Simulation summary

According to PBEsol + non-self-consistent spin-orbit coupling on rescaled r2SCAN geometries, a free-standing [21̄1̄0] nanowire (d = 0.48 nm) of niobium disilicide (NbSi₂) [No. 180] (6 atoms/cell, cell formula Nb₂Si₄, 300 K, I ∥ wire axis) (remark: not checked against measurements; partly reconstructed from the ideal cut) has a ballistic-limit conductance (chemical potential shift Δμ = -0.2 eV) of 0.996 G₀, a ballistic-limit conductance (chemical potential shift Δμ = -0.1 eV) of 0.863 G₀, a ballistic-limit conductance (chemical potential shift Δμ = +0.1 eV) of 1.78 G₀ and a ballistic-limit conductance (chemical potential shift Δμ = +0.2 eV) of 2.96 G₀. According to RPBE on rescaled r2SCAN geometries, a free-standing [100] nanowire (d = 1.46 nm) of rhodium aluminide (RhAl) [No. 221] (38 atoms/cell, cell formula Al₁₉Rh₁₉, 300 K, I ∥ wire axis) (remark: not checked against measurements) has a ballistic-limit conductance (chemical potential shift Δμ = -0.2 eV) of 14.0 G₀, a ballistic-limit conductance (chemical potential shift Δμ = -0.1 eV) of 11.5 G₀, a ballistic-limit conductance (chemical potential shift Δμ = +0.1 eV) of 10.9 G₀ and a ballistic-limit conductance (chemical potential shift Δμ = +0.2 eV) of 10.6 G₀.